With PBEsol, we obtain for trigonal ScHf3C2S2(11-20) [P3m1] (6.7 Å film) a workfunction of 3.51 eV.
With r2SCAN, we obtain for monoclinic Ti3Ta2Nb2Ru7 [Pm] a unit-cell parameter a of 7.148 Å, a b-axis length of 3.077 Å and a c lattice constant of 9.702 Å.